First-principles data

GaLiO2 (Pnma, No. 62); r2SCAN+rVV10; ρ 5.28 g/cm^3; crystal binding energy relative to isolated atoms 4.76 eV/atom [lab value: GaLiO2 (phase not stated): density 4187 kg/m³ (single crystal, orthorhombic 2mm)]
Cu2KNaSTe (Pmmn, No. 59), Ni_Cu defect; the study of a defect (r2SCAN, along one configuration coordinate); full width at half maximum of the defect emission at room temperature 0.31 eV; defect Huang-Rhys factor S 15.2
Be18Te18Zr19 (Pmm2, No. 25); r2SCAN+rVV10; atomic volume 21.2 Å³/atom
RbTh2Sb3 (P-3m1); r2SCAN+rVV10; shear modulus G 22 GPa; elastic modulus 56 GPa
C4Sc4Zr (I4/m, No. 87); r2SCAN; bulk modulus B0 125 GPa
AuCs5I4 (C2/m, No. 12); r2SCAN+rVV10; magnetization M 0.00 μ_B/atom
Al3Ga11Ge6N26Zn6 (P3, No. 143); r2SCAN; heat of formation -0.58 eV/atom
Cs8I6Pd(321) (I4/mmm, No. 139); r2SCAN+rVV10; surface formation energy 0.28 J/m^2
Fe2Ni7 (P-31m, No. 162); r2SCAN; bulk modulus B0 207 GPa
Hf3O23Zr9 (P1, No. 1); r2SCAN; shear modulus G 88 GPa; elastic modulus 224 GPa
IrRuZn6(10-10) (P-3m1, No. 164); r2SCAN; surface formation energy 1.15 J/m^2
Nd2O12Te3 (C2/c, No. 15); r2SCAN (remark: 4f moments left out); magnetization M 0.00 μ_B/atom
Ga2GeNb2Si (Pm, No. 6); r2SCAN; heat of formation -0.42 eV/atom
As2SiTe4 (P4_2/m, No. 84); r2SCAN+rVV10; heat of formation 0.03 eV/atom
LiVO3 (Pca21), neutral O vacancy, O-rich; r2SCAN+U; energy of formation 2.78 eV
HfNa8O18Si6 (R-3m, No. 166); HSE06; calculated bandgap energy 6.31 eV